{"compound": "monoclinic In5N2PSb2", "space_group": "C2/m", "method": "GGA-PBEsol", "mean distance d_avg of the 6 nearest atoms from the N site [Å]": 2.458}
{"compound": "In3GaN2Sb2", "space_group": "C2/m", "method": "r²SCAN", "mean distance d_avg of the 6 nearest atoms from the N site [Å]": 2.541}